Computed values

| Crystal | Space group | System | Functional | Remark | Formation energy [eV] |
|---|---|---|---|---|---|
| Sr2Cu3Al6 | P31m | neutral copper vacancy, 33-atom cell, μ_i = μ_i(pure element) | DFT-r2SCAN | - | 0.93 |
| Fe2Pt5Pd5 | C2/m | neutral Pt-on-Pd antisite (next to 2 Fe, 5 Pd and 5 Pt), 36-atom cell, from the pure elements | DFT-PBEsol | - | -0.10 |
| Pd2Te3Se | P21 | neutral native tellurium interstitial, 24-atom cell, μ_i = μ_i(pure element) | rVV10 | doubtful | 2.27 |
| TaMo2 | P-3m1 | neutral tantalum vacancy, 36-atom supercell, Mo-rich conditions | DFT-PBEsol | - | 4.13 |
| Nb4Pt5Sn5 | I-4 | neutral Nb-on-Sn antisite (4-fold site), 28-atom cell, from the pure elements | MACE-MPA-0 (machine-learned potential) | - | 2.56 |
| Ba3In2WO9 | P-3m1 | neutral barium vacancy (site 2 of 2), 45-atom cell, μ_i = μ_i(pure element) | DFT-HSE06 | doubtful: it includes the strain energy of another functional's geometry | 9.11 |
| Hf3V8Mo | Cm | neutral vanadium vacancy (site 2 of 4), 36-atom cell, μ_i = μ_i(pure element) | PET-MAD-S 1.6 (machine-learned potential) | - | 2.34 |
| InSb2Se3 | P-3m1 | neutral native antimony interstitial, 48-atom cell, μ_i = μ_i(pure element) | rVV10 | doubtful | 2.15 |